Computed values

ZnPdRhIn (F4̄3m) (constrained to the CdRhPdZn lattice) was studied in r2SCAN+rVV10, where its density of states within about 0.2 eV of the Fermi energy equals 0.458 states/eV per atom and its average electron speed at the Fermi level equals 5.656 10⁵ m/s.